DFT results

crystal & symmetry & functional & result \\
\hline
La8SiTe4S3 & R-3m & r2SCAN+rVV10 & unscreened free-carrier plasma energy ħω_p 2.73 eV; lowest of the three principal unscreened plasma energies 1.98 eV; first (lowest) plasmon energy 13.49 eV; opaque-surface solar absorptance α_sol 59 %; daylight transmittance of a 10 nm film 64 %; spectral width of the indefinite-permittivity range 0.25 eV \\
Sr2IrSi3 & Fmmm & r2SCAN & unscreened free-carrier plasma energy ħω_p 3.17 eV; lowest of the three principal unscreened plasma energies 0.88 eV; first (lowest) plasmon energy 2.41 eV; width Δ(ħω) of the transparency band above the plasmon 0.00 eV; plasmonic FOM (−Re ε/Im ε) at 633 nm 0.15; opaque-surface solar absorptance α_sol 50 % \\
CaInGa & P-6m2 & r2SCAN & unscreened free-carrier plasma energy ħω_p 1.85 eV; lowest of the three principal unscreened plasma energies 1.30 eV; first (lowest) plasmon energy 12.28 eV; opaque-surface solar absorptance α_sol 41 %; daylight transmittance of a 10 nm film 10 %; spectral width of the indefinite-permittivity range 0.00 eV \\
Ca2Pt2Cu & C2/c & r2SCAN & unscreened free-carrier plasma energy ħω_p 3.66 eV; lowest of the three principal unscreened plasma energies 3.28 eV; opaque-surface solar absorptance α_sol 48 %; daylight transmittance of a 10 nm film 34 %; spectral width of the indefinite-permittivity range 0.00 eV; mean ε2 over 800–2500 nm (interband only, no Drude term) 26 \\
CaZn8 & I4/mmm & r2SCAN & unscreened free-carrier plasma energy ħω_p 6.63 eV; lowest of the three principal unscreened plasma energies 6.04 eV; first (lowest) plasmon energy 12.46 eV; plasmonic FOM (−Re ε/Im ε) at 633 nm 1.5; opaque-surface solar absorptance α_sol 18 %; daylight transmittance of a 10 nm film 18 % \\
SnTe2 & I4/mmm & r2SCAN+rVV10 & unscreened free-carrier plasma energy ħω_p 4.59 eV; lowest of the three principal unscreened plasma energies 0.68 eV; first (lowest) plasmon energy 15.25 eV; plasmonic FOM (−Re ε/Im ε) at 633 nm 0.04; opaque-surface solar absorptance α_sol 41 %; daylight transmittance of a 10 nm film 19 % \\
LaTi2Rh2 & I4/mmm & r2SCAN & unscreened free-carrier plasma energy ħω_p 3.28 eV; lowest of the three principal unscreened plasma energies 2.56 eV; first (lowest) plasmon energy 11.07 eV; opaque-surface solar absorptance α_sol 45 %; daylight transmittance of a 10 nm film 24 %; spectral width of the indefinite-permittivity range 0.00 eV \\
Sc4PdZn2Al & R-3m & r2SCAN & unscreened free-carrier plasma energy ħω_p 3.67 eV; lowest of the three principal unscreened plasma energies 3.61 eV; first (lowest) plasmon energy 13.16 eV; plasmonic FOM (−Re ε/Im ε) at 633 nm 0.05; opaque-surface solar absorptance α_sol 45 %; daylight transmittance of a 10 nm film 31 % \\
Sc2ZrNi4Si4 & Immm & r2SCAN & unscreened free-carrier plasma energy ħω_p 2.87 eV; lowest of the three principal unscreened plasma energies 2.31 eV; first (lowest) plasmon energy 17.87 eV; opaque-surface solar absorptance α_sol 48 %; daylight transmittance of a 10 nm film 24 %; spectral width of the indefinite-permittivity range 0.00 eV \\
Ba6Ag16N & Im-3m & r2SCAN & unscreened free-carrier plasma energy ħω_p 3.22 eV; first (lowest) plasmon energy 7.97 eV; plasmonic FOM (−Re ε/Im ε) at 633 nm 0.61; opaque-surface solar absorptance α_sol 36 %; daylight transmittance of a 10 nm film 41 %; mean ε2 over 800–2500 nm (interband only, no Drude term) 43 \\
La4SnBiSe2 & P2/m & r2SCAN+rVV10 & unscreened free-carrier plasma energy ħω_p 2.99 eV; first (lowest) plasmon energy 11.61 eV; opaque-surface solar absorptance α_sol 64 %; daylight transmittance of a 10 nm film 42 %; spectral width of the indefinite-permittivity range 0.00 eV; mean ε2 over 800–2500 nm (interband only, no Drude term) 6.6 \\
SmGa6 & P4/nbm & r2SCAN & unscreened free-carrier plasma energy ħω_p 4.35 eV; lowest of the three principal unscreened plasma energies 2.58 eV; first (lowest) plasmon energy 14.06 eV; plasmonic FOM (−Re ε/Im ε) at 633 nm 0.00; opaque-surface solar absorptance α_sol 36 %; daylight transmittance of a 10 nm film 12 % \\